Task: estimate the r2SCAN+U+rVV10 result for Cs3Mn2Cl9 [P1].
Answer: mass density 3.45 g/cm³

Task: estimate the r2SCAN result for YCoSi [Pnma].
Answer: mass density 5.80 g/cm³, formation energy with respect to competing phases 41 meV/atom, cohesive energy (E_coh) 5.17 eV/atom and DOS at the Fermi level 0.70 per eV per atom

Task: estimate the r2SCAN+rVV10 result for CsMnFeTe3 [C2221].
Answer: mass density 5.08 g/cm³, formation energy with respect to competing phases 27 meV/atom and cohesive energy (E_coh) 3.42 eV/atom

Task: estimate the r2SCAN+U result for NiMnAc2O6 [I4/m].
Answer: mass density 9.07 g/cm³ and formation energy with respect to competing phases -48 meV/atom

Task: estimate the r2SCAN+U result for CaScMoO4 [Pnma].
Answer: mass density 4.90 g/cm³ and formation energy with respect to competing phases -8 meV/atom

Q: What does r2SCAN give for MgVO2 [R-3m]?
A: The mass density is 4.67 g/cm³, the formation energy with respect to competing phases is 10 meV/atom and the cohesive energy (E_coh) is 5.62 eV/atom.

Task: estimate the PBE result for PbSnS3 [Pnma].
Answer: mass density 5.56 g/cm³, formation energy with respect to competing phases 6 meV/atom and cohesive energy (E_coh) 3.50 eV/atom
When PbSnS3 (Pnma) is measured, the density is 5.96 g/cm³ (orthorhombic).

Task: estimate the r2SCAN+U result for YCrSbO6 [P312].
Answer: mass density 5.42 g/cm³ and formation energy with respect to competing phases 52 meV/atom